First-principles data

Q: What does PBE0-D3(BJ)//ωB97X-D3(BJ) give for the gas-phase dissociative ionization e⁻ + Ge(OEt)2 → Ge(OEt)⁺ + OEt + 2 e⁻ (remark: not checked against measurements; a structure keeps a stray imaginary mode)?
A: The thermochemical threshold energy at 0 K is 10.16 eV.

Task: estimate the PBEsol + transition-state theory with r2SCAN vibrations result for AuAl [No. 11] (0.2 at.% excess Au, cell with β = 92°) (remark: the same calculation in r2SCAN missed its lab check on diffusion in compounds; a lower path may exist).
Answer: Arrhenius activation energy at 300 °C of the net-transport (not tracer) diffusivity of Al (along b) 1.18 eV, log10 of the net-transport (not tracer) diffusivity of Al in cm²/s at 100 °C (along b) -18.7, log10 of the net-transport (not tracer) diffusivity of Al in cm²/s at 300 °C (along b) -13.3 and log10 of the net-transport (not tracer) diffusivity of Al in cm²/s at 400 °C (along b) -11.7

Q: What does scalar-relativistic r2SCAN give for an isolated system of one neutral krypton atom and one neutral lead atom (lowest electronic state found)?
A: The highest occupied orbital energy (2.4 Å apart) is -3.76 eV, the highest occupied orbital energy (2.6 Å apart) is -3.84 eV, the highest occupied orbital energy (2.8 Å apart) is -3.93 eV, the highest occupied orbital energy (3 Å apart) is -3.99 eV and the highest occupied orbital energy (3.25 Å apart) is -4.06 eV.

Task: estimate the transition-state theory on optB88-vdW//r2SCAN+rVV10 result for HfCl4 adsorbed on a full inhibitor layer of butanethiol (bound by BuSH → C4H9S* + ½ H2; 5.6 per nm²), less one molecule per cell, on clean (100) surface of TiN (1.78 nm² cell, gas at 10 Pa) (remark: not checked against measurements; the reference layer relaxed to a lower form; with estimated vibrations).
Answer: log10 of the equilibrium fractional coverage by the intact molecule, ignoring reactions (250 °C) -9.2